Compound & Symmetry & Case & Functional & Remark & Result \\
\hline
K3BS3 & P21/c & - & DFT (r2SCAN) & - & bulk modulus K 16 GPa \\
Ca4Al6O12S & I-43m & (310) surface & DFT (r2SCAN) & may be polar & surface energy 1.55 J/m^2 \\
Hf4CN3 & R-3m & - & DFT (r2SCAN) & - & magnetic moment 0.00 μB/atom \\
Ca$_{2}$VO$_{3}$ & Immm & - & r2SCAN+U & - & shear modulus 76 GPa; modulus of elasticity in tension 188 GPa \\
Mg$_{2}$Si$_{5}$N$_{8}$ & Cc & (0 0 1) face & DFT (r2SCAN) & may be polar & surface energy 2.51 J/m^2 \\
chlorine pentafluoride & Cmc2$_{1}$ & - & r2SCAN+rVV10 & - & calculated E$_{gap}$ 3.94 eV \\
La$_{3}$Zn$_{2}$Ge$_{2}$ & Immm & non-spin-polarized & DFT (r2SCAN) & - & shear modulus 33.9 GPa; modulus of elasticity in tension 86 GPa \\
Hf$_{3}$Mn$_{2}$Ga$_{6}$ & Pmmn & - & DFT (r2SCAN) & - & density 9.73 g cm⁻³; formation energy with respect to competing phases -12 meV/atom; cohesive energy per atom 4.33 eV per atom; N(E$_{F}$) 0.49 per eV per atom \\